Calculated properties

Calculations on Ba2SnTe5 (Cm) with PET-MAD-S 1.6 (machine-learned potential) yield a G_VRH of 12.42 GPa, an isotropic Young's modulus in the Voigt–Reuss–Hill (VRH) scheme of 31.64 GPa, a Poisson's ratio (Voigt–Reuss–Hill average) of 0.273, an isotropic aggregate VP of 2.706 km/s, a transverse elastic wave velocity in the polycrystal of 1.512 km/s and a ΘD (elastic) of 147.3 K.

Calculations on Al4B3Sb3As4 (R3m) with PET-MAD-S 1.6 (machine-learned potential) yield a G_VRH of 47.35 GPa, an isotropic Young's modulus in the Voigt–Reuss–Hill (VRH) scheme of 117.2 GPa, a stiffness matrix element C11 of 134.3 GPa, a stiffness matrix element C12 of 37.91 GPa, a stiffness matrix element C13 of 37.13 GPa and a stiffness matrix element C33 of 182.4 GPa.

With PET-OMat-S (machine-learned potential), we obtain for VW2 (P2_1/m, No. 11) a G_VRH of 94.68 GPa, an isotropic Young's modulus in the Voigt–Reuss–Hill (VRH) scheme of 252.7 GPa, a Poisson's ratio (Voigt–Reuss–Hill average) of 0.335, an isotropic aggregate VP of 5.014 km/s, a transverse elastic wave velocity in the polycrystal of 2.500 km/s and a ΘD (elastic) of 336.4 K.

With rigid-ion Morse (force field), we obtain for Zn4SnGeO8 (C2/m) a G_VRH of 75.28 GPa, an isotropic Young's modulus in the Voigt–Reuss–Hill (VRH) scheme of 196.4 GPa, a Poisson's ratio (Voigt–Reuss–Hill average) of 0.304, an isotropic aggregate VP of 6.470 km/s, a transverse elastic wave velocity in the polycrystal of 3.430 km/s and a ΘD (elastic) of 516.9 K.

With r2SCAN, we obtain for Ni7Cd (Fm-3m, No. 225) (in the unit cell of Ni7Zn) (remark: doubtful) a G_VRH of 104.4 GPa, an isotropic Young's modulus in the Voigt–Reuss–Hill (VRH) scheme of 276.9 GPa, a stiffness matrix element C11 of 343.2 GPa, a stiffness matrix element C12 of 227.0 GPa, a stiffness matrix element C44 of 154.4 GPa and a Poisson's ratio (Voigt–Reuss–Hill average) of 0.326.

With MACE-MPA-0 (machine-learned potential), we obtain for ScAuGa (P-6m2, No. 187) a G_VRH of 45.09 GPa, an isotropic Young's modulus in the Voigt–Reuss–Hill (VRH) scheme of 116.8 GPa, a stiffness matrix element C11 of 189.6 GPa, a stiffness matrix element C12 of 95.69 GPa, a stiffness matrix element C13 of 48.19 GPa and a stiffness matrix element C33 of 126.3 GPa.

With SevenNet-0 (machine-learned potential), we obtain for Rb2NbBr2I4 (C2/m, No. 12) a G_VRH of 2.73 GPa, an isotropic Young's modulus in the Voigt–Reuss–Hill (VRH) scheme of 7.34 GPa, a Poisson's ratio (Voigt–Reuss–Hill average) of 0.341, an isotropic aggregate VP of 1.672 km/s, a transverse elastic wave velocity in the polycrystal of 0.820 km/s and a ΘD (elastic) of 78.73 K.

With r2SCAN, we obtain for Sb2SSe2 (Cc, No. 9) (remark: doubtful: it relaxed to a cell whose proportions differ from the given one's by over 8%) a G_VRH of 5.82 GPa, an isotropic Young's modulus in the Voigt–Reuss–Hill (VRH) scheme of 14.59 GPa, a Poisson's ratio (Voigt–Reuss–Hill average) of 0.255, an isotropic aggregate VP of 2.046 km/s and a transverse elastic wave velocity in the polycrystal of 1.174 km/s.

With PBEsol, we obtain for Rb2Sn3Te5 (C2/m, No. 12) a G_VRH of 7.83 GPa, an isotropic Young's modulus in the Voigt–Reuss–Hill (VRH) scheme of 20.35 GPa, a Poisson's ratio (Voigt–Reuss–Hill average) of 0.300, an isotropic aggregate VP of 2.311 km/s, a transverse elastic wave velocity in the polycrystal of 1.236 km/s and a ΘD (elastic) of 122.5 K.

Calculations on CaSnBi2O8 (Cmmm, No. 65) with PBEsol yield a G_VRH of 59.76 GPa, an isotropic Young's modulus in the Voigt–Reuss–Hill (VRH) scheme of 156.1 GPa, a Poisson's ratio (Voigt–Reuss–Hill average) of 0.306, an isotropic aggregate VP of 5.479 km/s, a transverse elastic wave velocity in the polycrystal of 2.895 km/s and a ΘD (elastic) of 402.9 K.

With r2SCAN, we obtain for NaScTe2 (P6_3/mmc, No. 194) a G_VRH of 16.71 GPa, an isotropic Young's modulus in the Voigt–Reuss–Hill (VRH) scheme of 43.35 GPa, a stiffness matrix element C11 of 71.05 GPa, a stiffness matrix element C12 of 21.57 GPa and a stiffness matrix element C13 of 18.52 GPa.

With PBEsol, we obtain for ZrMnRhGe (F-43m, No. 216) a G_VRH of 81.31 GPa, an isotropic Young's modulus in the Voigt–Reuss–Hill (VRH) scheme of 215.4 GPa, a stiffness matrix element C11 of 329.3 GPa, a stiffness matrix element C12 of 142.0 GPa and a stiffness matrix element C44 of 73.97 GPa.